{"formula": "Y5AgGa2 intermetallic", "sg": "I4/mcm, #140", "xc": "DFT (r2SCAN)", "DOS(E_F) [per eV per atom]": 0.50, "γ_bare [mJ/(mol K²)]": 9.44}
{"formula": "barium rhodium iridium silicide (Ba2RhIrSi2)", "sg": "P-4m2, #115", "xc": "r2SCAN+rVV10", "DOS(E_F) [per eV per atom]": 0.44, "γ_bare [mJ/(mol K²)]": 6.24}